{"formula": "fluorinated (001) surface of monoclinic HfO2 with a bridging F coverage of 7.6 nm⁻²", "case": "surface Hf atom (bonded to 4 O and 2 F, and to F of the adsorbate; 1.0 Å below the adsorbate-free surface's top heavy atom) beside intact adsorbed BF3, surface coverage 0.95 nm⁻²", "xc": "HSE06 ΔSCF on r²SCAN+rVV10 geometries", "remark": "its lab check passed, but had no case like this; one of several forms of this termination; the surface is metastable, as it has a lower form; less sure for a transition metal in a compound", "Hf 4f7/2 CLS relative to the substrate component [eV]": 0.31}